According to r2SCAN molecular dynamics, the recoil ejection of H2O from the surface of α-quartz SiO2(0001) with 9.7 geminal silanols per nm², then modified (added HF: 1.4 per nm²) (kick along the outward normal to the group H2O as a whole, which has no covalent bonds to the surface and whose H is outermost, 1.44 nm² cell at 0 K, one trajectory after a recoil of 0.7655 eV) (remark: may be off, as the trajectory didn't conserve energy well) has a force pulling the H₂O fragment back toward the surface at 19.3 fs of 0.33 eV/Å, a force pulling the H₂O fragment back toward the surface at 38.8 fs of 0.32 eV/Å, a force pulling the H₂O fragment back toward the surface at 62.8 fs of 0.23 eV/Å and a force pulling the H₂O fragment back toward the surface at 91.3 fs of 0.12 eV/Å.